DFT-PBEsol predicts that Fe2CuNi in R-3m has a density of states within about 0.2 eV of the Fermi energy of 0.847 states/eV per atom, an avg. Fermi velocity vF of 3.307 10⁵ m/s and a maximum local spin moment of 2.394 Bohr magnetons.